HfS5SeSn2 [Cm, No. 8], 2D slab, 1L; PBE+D3(BJ) (remark: doubtful); ionization energy 6.3 eV
wulfenite (lead molybdate) [I4_1/a, No. 88], (001) facet, 9.2 Å thick film; RPBE; ionization energy 6.9 eV
ordered Ga0.75Al0.25As(11-20) surface [R3m, No. 160], 10.0 Å thick film; r2SCAN; ionization energy 5.3 eV
silica(010) surface [Pna2_1, No. 33], 10.7 Å thick film; PBE; ionization energy 8.1 eV; vs experimental value: SiO2 (amorphous): ionisation energy = 9.4 eV
ordered In0.2Ga0.4Al0.4Sb(100) surface [Imm2, No. 44], 4.5 Å thick film; PBE; ionization energy 5.0 eV
ordered Sn0.5Ge0.5S0.5Te0.5(010) surface [Cm, No. 8], 4.2 Å thick film; PBE; ionization energy 4.9 eV
ordered Mg0.5Hg0.5Se(11-20) surface [R3m, No. 160], 8.6 Å thick film; r²SCAN+D3(BJ); ionization energy 6.1 eV
GeSi2(001) surface [C2/c, No. 15], H-terminated 12.9 Å slab; AM05; ionization energy 4.3 eV